First-principles data

CeTeCl [P4/nmm] was studied in r2SCAN+rVV10, where its mean Bader basin volume V_Bader of Ce equals 20.8 Å^3, its mean Bader basin volume V_Bader of Te equals 39.0 Å^3 and its mean Bader basin volume V_Bader of Cl equals 23.2 Å^3.